Within r²SCAN-D4/SMD//B3LYP-D4, aqueous-phase Hf–N bond scission by F⁻ in the model cluster HfF$_3$-NHHf(OH)$_3$ for the oxidised surface of hafnium nitride (3 added explicit waters, c(etchant) = 1 mol/L, via initial addition of the new group to the metal) (remark: this method missed its lab check; the metal has fewer neighbors than in many solids, so may react far more easily than its film; the metal may hold too few waters; ωB97M-V's barriers on metals are below measured ones; forms with a further bridge, which can be much lower, were left out) is found to have a Gibbs energy of activation at 25 °C taken as the largest increase from the reactants or any preceding minimum of 87.6 kJ mol⁻¹ and a log10 of the Eyring rate constant per bond (s⁻¹) at 25 °C and 1 M etchant of -2.5.